First-principles data

When a neutral barium vacancy defect (Vac_Ba) in tetragonal Ba2LaCo2TaO8 [P4/mmm, #123] (28-atom cell, from the pure elements) is calculated with r2SCAN+rVV10 (remark: doubtful: it includes the strain energy of another functional's geometry), the energy of formation is 6.25 eV. When a neutral Ir vacancy in IrNiCu2Al4 [Cmm2] (32-atom cell, from the pure elements) is calculated with HSE06 (remark: doubtful: it includes the strain energy of another functional's geometry), the energy of formation is 3.41 eV. When a neutral sulfur vacancy defect (Va_S) (next to 2 Nb and 1 V) in orthorhombic NbWV2S8 [Pmm2, #25] (24-atom cell, from the pure elements) is calculated with r2SCAN+D3(BJ) (remark: doubtful: it includes the strain energy of another functional's geometry), the energy of formation is 2.79 eV. We ran PBEsol on neutral zirconium on the hafnium site (Zr_Hf) (next to 3 C and 3 N) in monoclinic Hf3Zr3CN3 [Cm, #8] (30-atom cell, from the pure elements) and found that its energy of formation is 0.02 eV.